Computed values

DFT (r2SCAN) gives Cu8P in I4/mmm a volume of 11.6 Å³/atom.

DFT (r2SCAN) predicts that Zr2VCo3 in R-3m has a volume of 14.1 Å³/atom.

r²SCAN+D3(BJ) gives TeAsCl in P3m1 a volume of 26.7 Å³/atom.

DFT (PBEsol) gives Mg3RhCu2 in P-3m1 a volume of 14.9 Å³/atom.

DFT (PBEsol) gives Ba2Ga3Al4Ge in P-4m2 a volume of 22.1 Å³/atom.

DFT (r2SCAN) gives MoRu3Al2 in Cmmm a volume of 13.8 Å³/atom.

DFT (r2SCAN) gives Ti3SnO8 in Immm a volume of 10.9 Å³/atom.

DFT (PBEsol) gives Y2O2Cl5 in Cmmm a volume of 25.3 Å³/atom.

DFT (PBEsol) gives GdCoB2 in Cc a volume of 13.3 Å³/atom.

DFT (r2SCAN) predicts that Zn3CuSn3SiP8 in C2 has a volume of 21.2 Å³/atom.

DFT (PBEsol) predicts that Y2Cu3Ga2 in C2/m has a volume of 17.3 Å³/atom.

DFT (PBEsol) gives double perovskite Ca2ScOsO6 (remark: not the ground state) a volume of 11.8 Å³/atom.

DFT (PBEsol) predicts that CdHg4Te5 in Imm2 has a volume of 34.4 Å³/atom.

DFT (PBEsol) predicts that MnFeAlB2 in C2/m has a volume of 9.0 Å³/atom.

EAM (force field) gives TaTi2Mo5 in P42/mmc a volume of 16.2 Å³/atom.

r²SCAN+rVV10 predicts that Nb8Ge in Fmmm has a volume of 17.5 Å³/atom.

DFT (r2SCAN) gives Hf3ZrTi4Al6 in Imm2 a volume of 17.6 Å³/atom.

MS-B86bl gives CsK3H4S2Se2 in P1 a volume of 30.3 Å³/atom.

CHGNet 0.3.0 (machine-learned potential) predicts that ScVO3 in R-3 has a volume of 11.4 Å³/atom.

EAM (force field) gives Ni3Cu2Al in P-3m1 a volume of 11.9 Å³/atom.

PET-MAD-S 1.6+D3(BJ) (machine-learned potential) predicts that W2S2TeSe in Imm2 has a volume of 20.5 Å³/atom.

DFT (r2SCAN) gives Sc2SbS in R-3m a volume of 21.3 Å³/atom.

DFT (PBEsol) gives YbNi2AsP in Fmm2 (remark: doubtful: it relaxed to a cell whose proportions differ from the given one's by over 8%) a volume of 14.4 Å³/atom.

DFT (PBEsol) gives Ag3InTiSe4 in P-43m a volume of 27.0 Å³/atom.